At the PBE0-D3(BJ)//ωB97X-D3(BJ) level, the gas-phase oxidative addition Ir(acac)(CO)2 + SiH4 → IrH(SiH3)(acac)(CO)2 (acac: acetylacetonate) (remark: the same calculation in ωB97M-V missed its lab check on activation energies) shows an activation enthalpy at 298 K (from separated reactants, singlet path) of 52.4 kJ/mol.

At the LDA on r2SCAN+rVV10 geometries level, the 180° DW on (110) in o-HfO2 (Pca21) (with the tetragonal pattern reversed and the polar layers shifted by half a cell) (remark: not checked against measurements) shows a wall energy of 778.5 mJ/m² and a barrier for the whole wall to move one step (with oxygen staying in its cation tetrahedron) of 143.0 mJ/m².

At the HSE06 level, interstitial N next to interstitial O in 4H-SiC (P63mc) (4H polytype, charge 0, spin 1/2, about Cs symmetry) (remark: this charge is never the stable one) shows a net spin on all the C atoms of 0.37 electrons, a net spin on all the N atoms of 0.37 electrons, a net spin on all the O atoms of 0.07 electrons and a net spin on all the Si atoms of 0.18 electrons.

At the HSE06 level, wurtzite AlN with Y on 33.3% of the cation sites (stress-free, one quasi-random Al32Y16N48 cell) (remark: not checked against measurements) shows a lattice constant a of 3.348 Å and a lattice constant c of 5.160 Å.